DFT results

* LaScAg2F8 [I4/mmm]: SevenNet-0 (machine-learned potential) volume per atom 14.8 Å³/atom
* In<sub>4</sub>N<sub>3</sub>P [P-43m, No. 215]: r2SCAN volume per atom 17.8 Å³/atom
* intermetallic WCo<sub>3</sub>Al<sub>2</sub> [P4/mmm, No. 123], -0.75% biaxial strain parallel to (001): MS-PBEl volume per atom 11.7 Å³/atom
* Sr<sub>2</sub>Ca<sub>2</sub>Bi<sub>2</sub>S (strontium calcium bismuth sulfide) [I4/mmm, No. 139], -4.5% uniaxial deformation along [001]: PET-MAD-S 1.6 (machine-learned potential) volume per atom 33.2 Å³/atom